Task: estimate the r2SCAN result for Se substituting for O (site 3 of 3) in WAlO4 (space group C2/m) (1 in 24).
Answer: substitutional energy 7.89 eV

Q: What does SevenNet-l3i5 (machine-learned potential) give for Hg-site Cd in HgZn₃S₄ (space group P4̄3m) (1 out of 4)?
A: The substitutional energy is -1.07 eV.

Q: What does r2SCAN give for I-site S (5-fold site) in Ba₄PoI₄ (space group C2/m) (1 out of 12)?
A: The substitutional energy is -1.24 eV.

Task: estimate the r²SCAN+SOC result for B substituting for C in Mo2PtC (space group P-3m1) (1 in 9) (remark: doubtful: it includes the strain energy of another functional's geometry).
Answer: substitutional energy -0.13 eV

Q: What does HSE06 give for Mo substituting for V in rutile VO2 (space group P42/mnm) (1 in 8) (remark: doubtful: the cells may be in different spin or electronic states, so their differences needn't come from the stated change)?
A: The substitutional energy is 1.14 eV.

Q: What does WC give for Te-site Sb (site 2 of 3) in Mg₂Cd₃Se₂Te₃ (space group Cm) (1 out of 9) (remark: doubtful: it includes the strain energy of another functional's geometry)?
A: The substitutional energy is 1.74 eV.

Q: What does SG4 give for As-site Se (site 2 of 4) in InGa₂Al₃As₆ (space group R3) (1 out of 24) (remark: doubtful)?
A: The substitutional energy is 0.15 eV.

Task: estimate the r2SCAN result for S-site P (next to 3 Cu and 1 Ge) in copper germanium sulfide (space group Imm2) (1 out of 15).
Answer: substitutional energy 1.05 eV

Task: estimate the r²SCAN+SOC result for Bi substituting for As in CaPd2PAs (space group I4mm) (1 in 9) (remark: doubtful: it includes the strain energy of another functional's geometry).
Answer: substitutional energy 1.28 eV

Q: What does PET-OMat-S (machine-learned potential) give for Se-site I in Cd₂Hg₂S₃Se (space group Pm) (1 out of 4)?
A: The substitutional energy is -0.05 eV.

Q: What does LDA give for P-site Cl (9-fold site) in MgCo₆P₄ (space group P6̄m2) (1 out of 12) (remark: doubtful: it includes the strain energy of another functional's geometry)?
A: The substitutional energy is 4.46 eV.

Q: What does HSE06 give for B-site S in YRh₃B₂ (space group P6/mmm) (1 out of 12)?
A: The substitutional energy is -0.09 eV.